First-principles data

orthorhombic MgNi2Ge (Cmcm, orthorhombic) by r²SCAN → energy width ΔE of the hyperbolic window 0.00 eV, interband ε2 averaged over 800–2500 nm 32
AgTaO2(SeO3) (Pbcm) by r²SCAN → stiffness coefficient c11 179 GPa, stiffness coefficient c12 41.3 GPa, stiffness coefficient c13 50.9 GPa, stiffness coefficient c22 110 GPa, stiffness coefficient c23 63.3 GPa, stiffness coefficient c33 190 GPa
trigonal Ba3La2Ti2Nb2O15 (P-3m1, trigonal) by r²SCAN → slope of Eg versus pressure 17.2 meV/GPa, calculated band-gap deformation potential dE_g/d ln V -2.37 eV, bulk modulus 138 GPa
trigonal TlV(SO4)2 (P-3, trigonal) by r²SCAN+U → volume magnetization μ0M 0.14 T
cubic Ba2PtHfO6 (Fm-3m, cubic) by GW (G₀W₀@r²SCAN) → calculated band-gap energy 3.74 eV
LaMgSn2 (I-42m) by r²SCAN → La 5d PDOS at EF (states/eV/La atom) 0.19, La 4f PDOS at EF (states/eV/La atom) 0.040, Sn 5s PDOS at EF (states/eV/Sn atom) 0.013, Sn 5p PDOS at EF (states/eV/Sn atom) 0.16
monoclinic La6SnS5 (C2/m, monoclinic) by r²SCAN+rVV10 → occupied Sn 5p band center relative to the Fermi level -1.48 eV, 3p orbital population per S atom (occupied states) 4.5, occupied S 3p band center relative to the Fermi level -4.48 eV
hexagonal ZrVB4 (P6/mmm, hexagonal) by r²SCAN → EFG Vzz (Zr) 4.75 ×10²¹ V/m², ηQ(Zr) 0.00, magnitude of CQ(Zr) 20.2 MHz, maximum zirconium nuclear quadrupole resonance (NQR) frequency 6.06 MHz, EFG Vzz (V) -0.34 ×10²¹ V/m², ηQ(V) 0.00
tetragonal MoNi12Cu3 (P4/mmm, tetragonal) by r²SCAN → EFG Vzz (Mo) 1.03 ×10²¹ V/m², ηQ(Mo) 0.00, magnitude of CQ(Mo) 0.545 MHz, maximum molybdenum nuclear quadrupole resonance (NQR) frequency 0.164 MHz
monoclinic NH4C2HO4 (P21/c, monoclinic) by HSE06 → calculated Eg (direct) 4.94 eV, calculated SOC-corrected band gap 4.81 eV
orthorhombic Fe7Al3H2 (Cmmm, orthorhombic) by r²SCAN → 3d orbital population per Fe atom (occupied states) 6.8, occupied Fe 3d band center relative to the Fermi level -3.03 eV, 3p orbital population per Al atom (occupied states) 2.7, occupied Al 3p band center relative to the Fermi level -4.00 eV, 1s orbital population per H atom (occupied states) 1.2, occupied H 1s band center relative to the Fermi level -8.60 eV
C26H20Eu2N4O18 (P-1) by r²SCAN+rVV10 → mean Bader atomic volume of nitrogen 9.3 Å^3, mean Bader atomic volume of hydrogen 4.9 Å^3, mean Bader atomic volume of europium 14.7 Å^3, mean Bader atomic volume of carbon 9.1 Å^3, mean Bader atomic volume of oxygen 15.7 Å^3